Computed values

Ba3B6O11F2 in P2_1, neutral V_B, lattice site 2a (0.29 0.38 0.2), μ_B at the B-rich limit / r2SCAN / ΔEf without atomic relaxation 11.08 eV / change in total magnetic moment 1 μ_B
Y2BaK7B15O30 in R32, Be_B, 9d: 0.75, 0, 0 / r²SCAN with HSE06 band edges (remark: further charges may be stable) / PL FWHM (300 K, electron capture, initial charge 0) 1.01 eV
PtS2Cl2 in C2/m / r²SCAN+rVV10 / electron affinity (EA) of a single layer 6.17 eV / layer thickness z_max − z_min from atomic coordinates 4.41 Å / center-to-center distance between adjacent layers in the bulk 6.63 Å / shortest distance between atoms in adjacent layers 3.40 Å
Be2TeS in I-42d, P_S / r²SCAN with HSE06 band edges (remark: further charges may be stable) / trap level Et − Ev (0/-) 0.83 eV / trap depth Ec − Et (0/-) 2.16 eV
tin disulfide in Fd-3m, F_S, growth conditions most conducive to defect formation / r²SCAN with HSE06 band edges (remark: further charges may be stable) / formation energy at the VBM for charge state +1 -1.12 eV / formation energy at the VBM for charge state -1 3.01 eV
niobium vanadium phosphide (NbVP) in Pnma, neutral v_P, μ_P at the P-rich limit / r2SCAN / ΔEf without atomic relaxation 4.00 eV / change in total magnetic moment 0.0 μ_B
titanium boride (Ti3B4) in Immm, Si at infinite dilution / r2SCAN (remark: it replaces B) / solution enthalpy at the solid solubility limit 1.44 eV / volume change 8.3 Å³ per solute atom
SnPb2At6 in C2/m / r²SCAN+rVV10 / exfoliation energy 13.6 meV/Å^2 / E_exf per atom 82 meV/atom / monolayer E_vac − E_VBM 5.73 eV
Na3BP2 in P2_1/c, V_P, 4e site (0.45, 0.06, 0.73) / DD-RSH-CAM (remark: further charges may be stable) / trap level Et − Ev (+/0) 2.25 eV / trap depth Ec − Et (+/0) 1.02 eV / trap level Et − Ev (0/-) 2.79 eV / trap depth Ec − Et (0/-) 0.49 eV / trap level Et − Ev (-/2-) 3.18 eV / trap depth Ec − Et (-/2-) 0.09 eV
Nb3SIBr6 in P3m1 / r²SCAN+rVV10 / center-to-center distance between adjacent layers in the bulk 6.35 Å / shortest distance between atoms in adjacent layers 3.60 Å
RhTe6I3 in R-3c, Se_I, at the chemical potentials of the host's decomposition phases / r²SCAN+rVV10 with HSE06 band edges (remark: further charges may be stable) / formation energy (EF = Eg/2) 0.36 eV
hcp ruthenium, (10-11) face, top layer Ru, then Ru / r2SCAN / outward displacement of the outermost Ru atoms relative to the slab centre -0.10 Å
SrMn(CO3)2 in R-3, (01-12) surface, ending in half a plane of O over C, O, half a plane of O and SrMn / r²SCAN+U / outward displacement of the outermost O atoms relative to the slab centre -1.76 Å
wurtzite cadmium telluride in P6_3mc, (21-30) face, top layer CdTe, then CdTe / r²SCAN+rVV10 / outward displacement of the outermost Cd atoms relative to the slab centre -0.71 Å / outward displacement of the outermost Te atoms relative to the slab centre 0.17 Å
hafnium aluminum carbide (Hf2Al4C5) in R-3m, (10-11) face, top layer half a layer of Hf, then Hf / r2SCAN / work function 3.76 eV
calcium cobalt nitride (CaCoN3) in C2/m, (010) face, top layer CaCoN3, then CaCoN3, from the bulk band edges / r2SCAN / E_vac − E_CBM 2.48 eV
Ba2CaPd3O6 in Fmmm, F on O's site, site 32p at 0.19 0.12 0.4 / r²SCAN with HSE06 band edges (remark: further charges may be stable) / PL FWHM (300 K, electron capture, initial charge +1) 0.58 eV
intermetallic NdPt2 in Fd-3m, (111) face, top layer Pt, then Nd / r2SCAN / work function 3.90 eV
Te2SeO7 in Pmn2_1, Mn_Te / r²SCAN+rVV10 with HSE06 band edges (remark: further charges may be stable) / number of singly occupied orbitals in the 0 charge state 3 / number of singly occupied orbitals in the -1 charge state 4 / number of singly occupied orbitals in the -2 charge state 3 / number of singly occupied orbitals in the -3 charge state 2
silver niobium sulfide (Ag3NbS4) in P-43m, Sr_Ag / HSE06 (remark: further charges may be stable) / trap level Et − Ev (+/0) 2.12 eV / trap depth Ec − Et (+/0) 0.44 eV
silver copper gallium oxide (AgCuGa2O4) in P-6m2, O_i, growth conditions most conducive to defect formation / r²SCAN with HSE06 band edges / formation energy (EF = Eg/2) 1.39 eV
barium yttrium aluminum selenide (Ba2YAlSe5) in P-1, V_Se, most favourable growth environment for this defect, position 2i, (x, y, z) = (0.01, 0.76, 0.51) / r²SCAN+rVV10 with HSE06 band edges (remark: further charges may be stable) / formation energy at the VBM for charge state +2 -1.38 eV / formation energy at the VBM for charge state +1 -0.10 eV / formation energy at the VBM for charge state 0 1.31 eV
Ba4RbSb3O in I4/mcm, (112) face, top layer half a layer of Rb2O2, then Ba, from the bulk band edges / HSE06 / IP 2.49 eV
La7GdO12 in I212121, (011) surface, ending in Gd over 3 O, from the bulk band edges / HSE06 / E_vac − E_CBM 0.29 eV
zinc-blende aluminum arsenide, migration of the zirconium interstitial, +1 charge state, unpaired electrons: 3 / r2SCAN (remark: If the spin changes on the way, to 1 unpaired electrons, the barrier in r2SCAN could be as low as 1.82 eV) / 3D migration barrier 2.31 eV
diamond-cubic Ge in Fd-3m, Sb on Ge's site next to Sb on Ge's site / r2SCAN / trap level Et − Ev (2+/0) 0.47 eV
barium titanium nitride (Ba4TiN4) in P-1, N_i, at the chemical potentials of the host's decomposition phases / r²SCAN with HSE06 band edges / formation energy (EF = Eg/2) 0.72 eV
intermetallic CaNiIn4 in Cmcm, (112) face, top layer In, then Ni / r2SCAN / outward displacement of the outermost In atoms relative to the slab centre -0.01 Å
iron aluminum silicide (Fe5Al2Si) in I4/mmm, (101) face, top layer half a layer of Fe, then Si and, on the other side, top layer half a layer of Fe, then Al, Fe and Fe / r2SCAN / mean specific surface energy 2.15 J/m² / directionally averaged mean tensile surface stress f 1.5 N/m
cubic magnesium nitride, (111) face, top layer 3 Mg, then 3 Mg and 6 Mg / r2SCAN / outward displacement of the outermost Mg atoms relative to the slab centre -0.14 Å
bismuth gold chloride (BiAuCl6) in P-1, (101) face, top layer Cl (out of 4 Cl), then Cl, Cl, 3 Cl (out of 4 Cl) and Cl / r²SCAN+rVV10 / height of occupied surface states above the valence-band maximum (VBM) 0.76 eV / energy separation of unfilled surface states below the conduction-band bottom 0.11 eV / mean in-plane tensile surface stress 0.1 N/m
rubidium lithium bromide (RbLiBr2) in Cmcm, (100) face, top layer RbLiBr2, then RbLiBr2 / r²SCAN+rVV10 / specific surface energy 0.32 J/m²